First-principles data

[r2SCAN+rVV10] adsorbate-free Si(100) with tilted dimers in a p(2×2) arrangement, band of the symmetric C-H stretch of CH3 bonded to Si (3 modes per cell) at the reacting site after the step SiMe3(NMe2) → SiMe3* + NMe2*, cell covering 1.2 square nanometres (remark: not checked against measurements; this method's intensities are noisy on Si and Ge, and weak ones by twofold or more; the product may have lower forms): out-of-plane IR intensity per cell = 4.1 km/mol
[rev-vdW-DF2] SiO2(101) (α-cristobalite, 4.9 single silanols/nm²), band of the rock of CH3 bonded to N (mixed with the symmetric N-C stretch of CH3 bonded to N; the 5th highest in wavenumber of 5 such; one mode per cell) at the reacting site after the step O-H* + SiMe2(NMe2)2 → O-SiMe(NMe2)2* + CH4, cell covering 1.6 square nanometres (remark: not checked against measurements; the product may have lower forms): out-of-plane IR intensity per cell = 29 km/mol
[rev-vdW-DF2] β-Si3N4(0001) with surface densities of 6.0 nm⁻² for NH2 and 6.0 nm⁻² for NH, band of the Si-N stretch of NH2 bonded to Si (mixed with the motion of the slab's own bonds; one mode per cell) at the reacting site before the step N-H* + Si(nPr)Cl3 → N-Si(nPr)Cl2* + HCl, cell covering 1.5 square nanometres (remark: not checked against measurements): out-of-plane IR intensity per cell = 18 km/mol